Calculated properties

When interstitial O atom in the vicinity of the a-HfO2/a-In2O3 interface (1.4 Å deep in the a-In2O3 layer measured from interface 1, with bonds to 2 In and 1 O when charged +2, and to 4 In when charged -2) is calculated with HSE06 hybrid DFT (remark: one site in one model; the glass itself may hold the carrier; includes a wider rearrangement of the stack; the defect moves or rebonds away from this site; not converged with the cell's size; its depth differs with its charge; this method missed its lab check), the (+2/0) charge transition level above the a-In2O3 VBM is 1.31 eV, the EC − Et (+2/0, a-In2O3) is 0.73 eV, the (+2/0) charge transition level above the a-HfO2 VBM is 1.58 eV and the EC − Et (+2/0, a-HfO2) is 3.97 eV.